ZnO:Re (P63mc, [Re] = 1.2×10²¹ cm⁻³, 2.78% of Zn sites), dopants neutral and periodically arranged, cell fixed at undoped r2SCAN, Wyckoff site symmetry 1, no SOC | r²SCAN (remark: not checked against measurements; another form is close in energy, and other methods may prefer it) | Re d-band center (minority spin, in the conduction band) relative to the valence band maximum 3.42 eV | lower edge of the minority-spin Re d resonance in the conduction band relative to the valence band maximum 2.52 eV | upper edge of the minority-spin Re d resonance in the conduction band relative to the VBM 4.56 eV | electron occupancy of the spin-down (minority) Re d level in the conduction band 0.0 % | Re-projected weight of the minority-spin Re d level within the conduction band 57 %